HSE06 hybrid DFT gives the indium gallium hafnium fluoride InGaHfF6 [C2] a computed electronic band gap of 4.5 eV. r2SCAN meta-GGA gives intermetallic Ba2PdIn7 [P-4m2] a density of states at the Fermi level of 0.45 per eV per atom. r2SCAN+rVV10 predicts that K2TiAt6 [Fm-3m] has an energy above hull (E_hull) of 31 meV atom⁻¹, a crystallographic density D_x of 6.02 g cm⁻³ and a formation enthalpy with spin-orbit coupling of -0.866 eV/atom. r2SCAN meta-GGA gives the niobium aluminum boride Nb4AlB [P4/mcc] an imaginary part of the interband dielectric function at 3 eV of 17 and an imaginary part of the interband dielectric function at 5 eV of 13.